Task: estimate the HSE06-D3//r2SCAN+rVV10 result for tBuCOOH adsorbed on amorphous Al2O3 with 7.2 OH per nm² (molecular adsorption, coverage 0.90 nm⁻²) (remark: not checked against measurements; one small patch, and a learned potential made the glass; the surface is metastable, as it has a lower form).
Answer: E_ad (negative values indicate attraction to the surface) -1.49 eV

Q: What does rev-vdW-DF2//r2SCAN+rVV10 give for GaMe3 adsorbed on a free monolayer of WSe2 (molecular adsorption, coverage 0.66 nm⁻²) (remark: not checked against measurements)?
A: The E_ad (negative values indicate attraction to the surface) is -0.45 eV.

Q: What does ωB97M-V//r2SCAN+rVV10 give for HNEt2 adsorbed on Si(100)-(2×1), with one H on each dimer atom (coverage 0.85 per nm², intact) (remark: not checked against measurements)?
A: The E_ad (negative values indicate attraction to the surface) is -0.43 eV.

Q: What does RPA+rSE@PBEsol//r2SCAN+rVV10 give for AlMe2Cl adsorbed on a free monolayer of MoS2, with one top S in 16 missing (molecular adsorption, coverage 0.72 nm⁻²) (remark: not checked against measurements; counts from the monomer, though the vapour can be largely dimers)?
A: The E_ad (negative values indicate attraction to the surface) is -0.70 eV.

Task: estimate the r2SCAN+rVV10 result for SOCl₂ on unpassivated NiSi(010) in Pnma notation (short axis = b) (molecular adsorption, coverage 0.89 nm⁻²) (remark: not checked against measurements; the thin slab distorts; the surface is metastable, as it has a lower form; at best metastable, as a reacted form is lower in r2SCAN+rVV10).
Answer: E_ad (negative values indicate attraction to the surface) -3.83 eV

Q: What does r2SCAN+rVV10 give for benzaldehyde adsorbed on amorphous SiO2 with 4.1 OH per nm² (molecular adsorption, coverage 0.69 nm⁻²) (remark: this method missed its lab check; one small patch, and a learned potential made the glass; the surface is metastable, as it has a lower form; at best metastable, as a reacted form is lower in r2SCAN+rVV10)?
A: The E_ad (negative values indicate attraction to the surface) is -1.34 eV.

Task: estimate the rev-vdW-DF2//r2SCAN+rVV10 result for H₂ adsorbed on freestanding monolayer h-BN (molecular adsorption, coverage 0.74 nm⁻²) (remark: not checked against measurements).
Answer: E_ad (negative values indicate attraction to the surface) -0.05 eV

Q: What does rev-vdW-DF2//r2SCAN+rVV10 give for SiMe3Cl adsorbed on amorphous InGaZnO4 with 6.9 OH per nm² (molecular adsorption, coverage 0.86 nm⁻²) (remark: not checked against measurements; partly dissociated, with a bond stretched by over 18%; one small patch, and a learned potential made the glass; the surface is metastable, as it has a lower form; at best metastable, as a reacted form is lower in r2SCAN+rVV10)?
A: The E_ad (negative values indicate attraction to the surface) is -0.59 eV.

Q: What does HSE06-D3//r2SCAN+rVV10 give for WF₆ adsorbed on hydroxylated m-ZrO₂(-111), 4.5 bridging OH nm⁻² (molecular adsorption, coverage 0.75 nm⁻²) (remark: not checked against measurements; a bond of the surface opens)?
A: The E_ad (negative values indicate attraction to the surface) is -2.88 eV.

Task: estimate the r2SCAN+rVV10//rev-vdW-DF2 result for cyclo[CH(SiCl₃)CHCHCHCH]* on Ru/Si-terminated CsCl-type RuSi(110) (remark: the same calculation in rev-vdW-DF2 missed its lab check).
Answer: adsorption energy, with more negative values meaning stronger binding -1.54 eV and ΔE_form (ref. HCl(g), SiH₄(g), CH₄(g), H₂(g)) 2.54 eV

Task: estimate the r2SCAN+rVV10 result for AlHMe2 adsorbed on bare Rh(111) (molecular adsorption, coverage 1.01 nm⁻²) (remark: this method missed its lab check; counts from the monomer, though the vapour can be largely dimers; at best metastable, as a reacted form is lower in r2SCAN+rVV10).
Answer: E_ad (negative values indicate attraction to the surface) -2.54 eV

Task: estimate the optB88-vdW//rev-vdW-DF2 result for SiO adsorbed on Al-terminated γ-TiAl(110) (remark: the same calculation in rev-vdW-DF2 missed its lab check; some starts fell apart, so it may be short-lived).
Answer: adsorption energy, with more negative values meaning stronger binding -3.00 eV and ΔE_form with H₂O, SiH₄ and H₂ gases as the energy reference -1.77 eV